Q: What does r2SCAN meta-GGA give for FeIr4Rh (space group Amm2)?
A: The total magnetic moment per atom is 0.52 Bohr magnetons per atom.

Measurements on Fe5Ge3 (B8_2, P63/mmc) find a saturation moment per atom of 1 μB (0 K).
Q: What does BEEF-vdW give for Fe5Ge3 (space group I4/mcm)?
A: The total magnetic moment per atom is 1.27 Bohr magnetons per atom.

Q: What does HSE06 hybrid DFT give for Co3Mn2NiPt2 (space group I-4m2)?
A: The total magnetic moment per atom is 1.85 Bohr magnetons per atom.

Q: What does BLYP give for Co4FeSi2 (space group R-3m)?
A: The total magnetic moment per atom is 0.63 Bohr magnetons per atom.

Task: estimate the HSE06 hybrid DFT result for MnNiZn2 (space group I4/mmm) (at 3 GPa) (remark: doubtful: it relaxed to a cell whose proportions differ from the given one's by over 8%).
Answer: total magnetic moment per atom 1.17 Bohr magnetons per atom

Q: What does vdW-DF-cx give for Fe2Co3Ga (space group Cmmm)?
A: The total magnetic moment per atom is 1.58 Bohr magnetons per atom.

Task: estimate the GGA-PBEsol result for Ca4Mn3Zn (space group Pmm2) (at 1.5 GPa).
Answer: total magnetic moment per atom 1.25 Bohr magnetons per atom

Task: estimate the r2SCAN meta-GGA result for Al6CaEu2Ge6 (space group P-31m) (-4.5% biaxial strain in the (0001) plane, other dimensions held).
Answer: total magnetic moment per atom 0.92 Bohr magnetons per atom

Task: estimate the HISS result for L12 Fe3Ga (space group Pm-3m) (+1.5% uniaxial strain along [111], other dimensions held) (remark: doubtful: the cells may be in different spin or electronic states, so their differences needn't come from the stated change).
Answer: total magnetic moment per atom 2.06 Bohr magnetons per atom

Q: What does r²SCAN+rVV10 give for Ba2CrNbO6 (space group Fm-3m) (+1.6% uniaxial strain along [111]) (remark: not the ground state)?
A: The total magnetic moment per atom is 0.30 Bohr magnetons per atom.

Q: What does HSEsol give for a sheet of FeOCl (remark: not the ground state)?
A: The total magnetic moment per atom is 1.67 Bohr magnetons per atom.

Task: estimate the DFT-LDA result for NiPt5 (space group Cmmm).
Answer: total magnetic moment per atom 0.19 Bohr magnetons per atom

Task: estimate the DFT-LDA result for Mn4NbTi (space group F-43m).
Answer: total magnetic moment per atom 0.25 Bohr magnetons per atom

Q: What does GGA-PBEsol give for AlPu3 (space group P4mm) (+1.2% biaxial strain in the (001) plane)?
A: The total magnetic moment per atom is 0.00 Bohr magnetons per atom.

Task: estimate the DFT-LDA result for CoFeZr2 (space group P4/mmm).
Answer: total magnetic moment per atom 0.14 Bohr magnetons per atom

Q: What does r2SCAN meta-GGA give for Ag4MnPd3 (space group Immm) (spins ferromagnetic)?
A: The total magnetic moment per atom is 0.59 Bohr magnetons per atom.

Q: What does r2SCAN meta-GGA give for B2GeMnO6 (space group R-3) (spins alternating (0001) planes)?
A: The total magnetic moment per atom is 0.00 Bohr magnetons per atom.

Task: estimate the HSE06 hybrid DFT result for Nb2Se8VW (space group Cmmm).
Answer: total magnetic moment per atom 0.15 Bohr magnetons per atom

Q: What does HISS give for ErLaLi2Si2 (space group P-3m1) (on the lattice of LaErCu2Si2)?
A: The total magnetic moment per atom is 0.51 Bohr magnetons per atom.

Q: What does r2SCAN meta-GGA give for Ge2SmZn2 (space group I4/mmm)?
A: The total magnetic moment per atom is 1.21 Bohr magnetons per atom.

Q: What does MS-PBEl give for BiCu2MnSe4 (space group I-42m)?
A: The total magnetic moment per atom is 0.50 Bohr magnetons per atom.

Task: estimate the HSE12s result for FePt3Mg2 (space group P4/mmm).
Answer: total magnetic moment per atom 0.73 Bohr magnetons per atom

Task: estimate the r2SCAN meta-GGA result for Ge4MnNi3Y2 (space group P-4m2).
Answer: total magnetic moment per atom 0.36 Bohr magnetons per atom

Task: estimate the GGA-PBEsol result for CoGaNiTa (space group P-42m).
Answer: total magnetic moment per atom 0.18 Bohr magnetons per atom

Task: estimate the r2SCAN meta-GGA result for AgCuNi12Zn2 (space group Cmmm).
Answer: total magnetic moment per atom 0.40 Bohr magnetons per atom

Task: estimate the HSE06 hybrid DFT result for CMn2N2O2 (space group C2/m).
Answer: total magnetic moment per atom 0.00 Bohr magnetons per atom

Q: What does GGA-PBEsol give for Fe5Hf (space group F-43m) (-1% biaxial strain in the (001) plane)?
A: The total magnetic moment per atom is 1.64 Bohr magnetons per atom.

Q: What does GGA-PBEsol give for Ni9ScY2 (space group R-3m) (at 4.5 GPa)?
A: The total magnetic moment per atom is 0.02 Bohr magnetons per atom.

Task: estimate the v2-sregTM result for Al4CuMnSc2 (space group Amm2).
Answer: total magnetic moment per atom 0.26 Bohr magnetons per atom

Task: estimate the v2-sregTM result for AlCo7 (space group Fm-3m) (-0.8% biaxial strain in the (001) plane).
Answer: total magnetic moment per atom 1.35 Bohr magnetons per atom

Task: estimate the HSE06 hybrid DFT result for AlCu3Ti2 (space group Cmmm).
Answer: total magnetic moment per atom 0.35 Bohr magnetons per atom

Task: estimate the DFT-LDA result for Cd2Fe3Ga (space group P4/mmm) (remark: doubtful: it relaxed to a cell whose proportions differ from the given one's by over 8%).
Answer: total magnetic moment per atom 0.95 Bohr magnetons per atom